Computed values

SnGe₂Te₃ (space group #156) | r2SCAN+rVV10 | ρ_calc 6.02 g/cm³ | E_compound − E_competing phases 39 meV/atom | E_coh 3.28 eV/atom | Fermi-level density of states 0.08 per eV per atom